Q: What does r²SCAN give for Pt<sub>2</sub>B (space group P6<sub>3</sub>/mmc)?
A: The total magnetic moment per atom is 0.0 μB/atom.

Task: estimate the GGA-PBE result for Nb<sub>5</sub>Pt<sub>3</sub> (space group C2).
Answer: total magnetic moment per atom 0.0 μB/atom